TaPd9InGa (space group I4/mmm) by hybrid DFT (HSE06) (remark: doubtful: it includes the strain energy of another functional's geometry) => E_f -0.65 eV/atom
tetragonal SrCa2Zn2 (space group I4/mmm), Ni_Zn center, 10% Ni substitution by DFT (r2SCAN) => average DOS within approximately ±0.4 eV of the Fermi level 0.852 states/eV per atom
lime (calcia), Pd_Ca center, 1 in every 16 substituted by TASK => total spin moment per cell 2 Bohr magnetons, maximum local spin moment 1.283 Bohr magnetons
tetragonal Ti2Nb (space group I4/mmm) by DFT (LDA) (remark: doubtful: it includes the strain energy of another functional's geometry) => E_f 0.07 eV/atom
Fe2Ni7 (space group P-31m), Pd substituting for Ni (next to 6 Fe and 6 Ni), 1 in 21 by hybrid DFT (HSE06) => energy of substitution -0.12 eV
monoclinic Sr4GeTeI2 (space group P2/m) by DFT (r2SCAN) => cell length a 8.304 Å, b-axis lattice constant 4.744 Å, unit-cell parameter c 8.370 Å
tetragonal HfPd2Ag (space group P4/mmm), Zr_Hf center, 1 in every 8 substituted by DFT (r2SCAN) => cell length a 3.415 Å, unit-cell parameter c 5.795 Å, doped-site bond distance d_avg, averaged over the 10 nearest neighbours 2.837 Å, relative variation of the volume per atom 0.218 %
orthorhombic MgScNi (space group Cmcm), (001) facet, t_film = 3.8 Å by hybrid DFT (HSE06) => theoretical band gap 0.00 eV
cubic monocalcium silicate perovskite, Ag_Ca center, 1 in every 8 substituted by DFT (r2SCAN) => cell length a 3.574 Å, doped-site bond distance d_avg, averaged over the 12 nearest neighbours 2.572 Å, relative variation of the volume per atom 0.280 %
monoclinic Sb2Te5 (space group C2/m), freestanding sheet, 3L by HISS+SOC => theoretical band gap 0.73 eV
FeCo4Pt (space group P6/mmm) by DFT-PBEsol => softest optical mode frequency at q = 0 (negative if unstable) 101.1 1/cm
tetragonal ordered SrSe0.75Te0.25 (space group I4/mmm) by hybrid DFT (HSE06) => volume per atom 32.6 Å^3/atom